Computed values

[r2SCAN] monoclinic β-Ga2O3 (C2/m) with 8.33% of the Ga atoms replaced by P (3.2×10²¹ cm⁻³), periodic supercell, dopant charge state q = 0, site next to 4 O, undoped r2SCAN cell parameters, site point group m, SOC not included (remark: not checked against measurements; another form is close in energy, and other methods may prefer it): computed centroid of the lowest in-gap impurity band above the VBM = 0.06 eV, computed bottom of the lowest-lying impurity band within the bandgap, relative to the VBM = -0.01 eV, computed lowest gap impurity band, upper edge above the VBM = 0.10 eV, filling of the lowest impurity band in the gap = 100 %, localisation on the P atom of the lowest in-gap impurity band = 1 %, weight on atoms neighboring P of the lowest impurity band in the band gap = 53 %
[LAK on r2SCAN geometries] Ge-doped MgZnO2 (Pmc2₁) with 3.12% of the Zn sites replaced by Ge (6.6×10²⁰ cm⁻³), chemically ordered alloy, neutral supercell dopants, host r2SCAN lattice constants, m site symmetry, SOC neglected (remark: not checked against measurements; another form is close in energy, and other methods may prefer it): computed centroid of the lowest in-gap impurity band above the VBM = 0.11 eV, computed bottom of the lowest-lying impurity band within the bandgap, relative to the VBM = 0.04 eV, computed lowest gap impurity band, upper edge above the VBM = 0.16 eV, filling of the lowest impurity band in the gap = 100 %, localisation on the Ge atom of the lowest in-gap impurity band = 3 %, weight on atoms neighboring Ge of the lowest impurity band in the band gap = 15 %